Simulation summary

Sr4Cu4ScAl3N4 [I4mm] by BLYP (remark: doubtful: it includes the strain energy of another functional's geometry) → ΔH_mix relative to SrCuAlN (P4/nmm) and SrCuScN (P4/nmm) 2.456 meV per atom
Sr2Cu2ScAlN2 [Imma] by BLYP (remark: doubtful: it includes the strain energy of another functional's geometry) → ΔH_mix relative to SrCuAlN (P4/nmm) and SrCuScN (P4/nmm) 2.941 meV per atom